Computed values

1. clean anatase TiO2(001), etch step *TiF + HF(g) → *TiF-F + H (on 1 OH) (HF splitting its H-F bond; once the site has reacted with 1 HF), A = 1.28 nm² per surface cell: r2SCAN+rVV10 Ti-F distance at the transition state (a bond that the reaction forms) 2.59 Å, F-H distance at the transition state (a bond that the reaction breaks) 0.94 Å, lower bound on the transition state's imaginary frequency 75 cm-1